{"compound": "La2SnTe5", "space_group": "#55", "method": "r²SCAN+rVV10", "La 5d partial density of states at the Fermi level per eV per La atom": 0.11, "La 4f partial density of states at the Fermi level per eV per La atom": 0.058, "Sn 5s partial density of states at the Fermi level per eV per Sn atom": 0.25, "Sn 5p partial density of states at the Fermi level per eV per Sn atom": 0.074, "Te 5s partial density of states at the Fermi level per eV per Te atom": 0.008, "Te 5p partial density of states at the Fermi level per eV per Te atom": 0.37}